Simulation summary

| formula | system | functional | remark | fraction of electrons reflected into another band |
|---|---|---|---|---|
| clean, flat (100) facet of CsCl-structured OsSi with Si termination | primitive surface cell | r2SCAN | not checked against measurements | 0.05 |